[DFT-r2SCAN] MgHgCdTe3 (P3m1): electron effective mass = 0.07 m_e
[r²SCAN+D3(BJ)] C30H36Br2N2S4 (No. 2): electron effective mass = 1.78 m_e
[SOGGA11] C6H4N2Se (P21/c) (remark: doubtful): electron effective mass = 4.05 m_e
[mBJ] C-type Lu2Si2O7, external pressure of 3 GPa: electron effective mass = 0.53 m_e
[HSE06+D3] Br3F (No. 36) (remark: doubtful): electron effective mass = 0.94 m_e
[GLLB-SC] Tl4C2Te5Se (No. 5) (remark: doubtful): electron effective mass = 0.74 m_e
[DFT-PBEsol] CoAgRb2Cl6 (No. 164): electron effective mass = 1.72 m_e
[HSE06+D3] CS14 (R-3m), +1.5% biaxial strain in the (0001) plane: electron effective mass = 0.68 m_e